Task: estimate the PET-MAD-S 1.6 (machine-learned potential) result for Na6SbBi (space group P-6m2).
Answer: elastic modulus C<sub>44</sub> 5.89 GPa

Task: estimate the MACE-MPA-0 (machine-learned potential) result for FeCo<sub>5</sub>Pt<sub>6</sub> (space group Cmmm, No. 65).
Answer: lowest ω<sub>opt</sub>(Γ) (< 0 if imaginary) 10.10 1/cm

Task: estimate the MACE-MPA-0 (machine-learned potential) result for SrCaMn<sub>2</sub>O<sub>6</sub> (space group Fm-3m, No. 225) (remark: not the ground state).
Answer: bulk modulus 133 GPa

Task: estimate the DFT (LDA) result for a two-dimensional structure of LiVI<sub>4</sub> (remark: not the ground state).
Answer: average nearest-neighbor distance ⟨d<sub>NN</sub>⟩ 2.725 angstrom, thickness d from the bottommost to the topmost atom 3.187 angstrom, lattice parameter a 3.876 angstrom, unit-cell parameter b 6.912 angstrom and average of the 6 shortest interatomic distances from the V site 2.717 angstrom